Computed values

Q: What does HISS give for a Si dangling bond back-bonded to three Si atoms near the Al2O3/Si(001) interface (0.9 Å into the Si from interface 1, the upper (001) face of Si against Al2O3, total charge 0, reaction: Si-H + NH3 → Si-NH2 + H2) (remark: one path at one site in one model; an end point may not be fully relaxed; the path dips below its start; not checked against measurements)?
A: The initial state (IS) energy with the noninteracting neutral passivated defect and NH3 gas molecule as the reference is 0.91 eV.

Task: estimate the HISS result for the •Ga≡N3 defect near the interface of SiO2 on polar-face Al0.25Ga0.75N (0.6 Å into the Al0.25Ga0.75N from interface 1, the metal face, (0001), of Al0.25Ga0.75N against SiO2, total charge 0, reaction: among the atoms of Ga-H + NH3, a step that breaks Ga-H, Ga-O and N-H and forms Al-N, Al-H, Ga-O and H-H) (remark: one path at one site in one model; the H2 is bound to the site; not checked against measurements).
Answer: initial state (IS) energy with the noninteracting neutral passivated defect and NH3 gas molecule as the reference -1.87 eV and FS energy vs. lone neutral passivated center and NH3(g) -0.48 eV